Simulation summary

- tetragonal LiOH (lithium hydroxide) [P4/nmm, No. 129], 2D sheet, 2 layers thick: r2SCAN+D3(BJ) electron affinity (EA) 0.64 eV